First-principles data

[ωB97M-V//r2SCAN+rVV10] YF3 (010) surface, reaction Y* + F* + SiI4(g) → YI* + SiFI3(g) at a top Y atom (originally bonded to 8 F), lateral cell area of 1.66 nm² (remark: not checked against measurements): ΔE of ligand uptake = -0.46 eV
[r2SCAN+rVV10] 5-fold site of α-AlF3(01-12), reaction Al* + F* + Hacnac(g) → Al(acnac)* + HF(g) (acnac = 4-iminopent-2-en-2-olate) at a top Al atom (originally bonded to 5 F), lateral cell area of 1.92 nm² (remark: not checked against measurements): ΔE of ligand uptake = -1.07 eV
[r2SCAN+rVV10] bare bixbyite Y2O3(111), reaction YCl3* + PMe3(g) → YCl3(PMe3)* at a top Y atom (originally bonded to 5 O), 1.94 nm² cell (remark: not checked against measurements; a state may be metastable): ΔE of ligand uptake = -0.93 eV
[r2SCAN+rVV10] F-covered monoclinic ZrO2(-111), 18.0 F atoms/nm², reaction Zr(C2H5)* + F* + Zn(C2H5)2(g) → Zr(C2H5)2* + ZnF(C2H5)(g) at a top Zr atom (originally bonded to already come out onto the surface, 6.4 Å from its site, and has 6 F), restructured surface, 1.33 nm² supercell (remark: not checked against measurements; includes a rearrangement of the surface; the surface has many rebuilt forms, and lower ones may exist; the surface is metastable, as it has a lower form): ΔE of ligand uptake = 1.38 eV